{"compound": "3C-SiC", "space_group": "F-43m, No. 216", "system": "Cr atom occupying a Si lattice site, +2 charge state, excluding phonon scattering by free carriers", "method": "HSE06 (partly with r²SCAN force constants) + T-matrix and Boltzmann transport", "remark": "the same calculation in r2SCAN missed its lab check on dopants that give free carriers; the defect's scattering is probably a little low; may not be converged in the phonon mesh; from a small supercell, whose images affect the defect strongly", "lattice thermal conductivity at 300 K for a defect concentration of 1 × 10¹⁷ cm⁻³ [W m-1 K-1]": 540, "lattice thermal conductivity at 300 K for a defect concentration of 1 × 10¹⁸ cm⁻³ [W m-1 K-1]": 532, "kL (300 K, defect conc. 1e19 cm⁻³) [W m-1 K-1]": 472, "phononic thermal conductivity at 300 K with 1 × 10²⁰ defects per cubic centimeter [W m-1 K-1]": 291, "lattice part of the thermal conductivity at 300 K with 1 × 10²¹ defects per cm³ [W m-1 K-1]": 130}